Calculated properties

Calculations on interstitial H (charge -1; with two electrons trapped on metals) in amorphous In-Ga oxide (In:Ga = 3:1) with r²SCAN (remark: not checked against measurements; a learned potential made the glass; without the cell's charged background, about 0.2 eV higher per unit of positive charge; with the core hole its sign may differ; most sites may ionize in a larger cell; some sites aren't minima in HSE06; some sites include a lasting rearrangement of the glass; most sites are probably less stable than at charge +1) yield a mean of 15 per-site averages of the initial-state O 1s XPS binding energy shift for non-hydroxyl oxygen within 4 Å of the defect, with respect to the same atoms in its absence of -0.04 eV, an initial-state ΔE_B(O 1s) (mean for non-hydroxyl O within 4 Å of the defect, referenced to the same atoms in the defect-free cell, lowest of 15 sites) of -0.29 eV and a highest of 15 per-site averages of the initial-state O 1s XPS binding energy shift for non-hydroxyl oxygen within 4 Å of the defect, with respect to the same atoms in its absence of 0.18 eV.

Calculations on an O atom (bonded to 1 In, 1 Ga and 2 Zn; 3.25 Å from the defect) at an O vacancy (charge +2; the missing O was bonded to 2 In, 1 Ga and 1 Zn; nearest metals In at 2.3 Å, Zn at 2.4 Å, In at 2.4 Å, Ga at 2.7 Å and Zn at 3.2 Å) in amorphous InGaZnO4 (cooled at 3 K/ps) with r²SCAN (remark: not checked against measurements; a learned potential made the glass; without the cell's charged background, about 0.2 eV higher per unit of positive charge; with the core hole its sign may differ) yield an O 1s binding energy shift without final-state effects, relative to the O average in the defect-free film of 0.27 eV and an O 1s binding energy shift without final-state effects, relative to the same atom in the absence of the defect of 0.40 eV.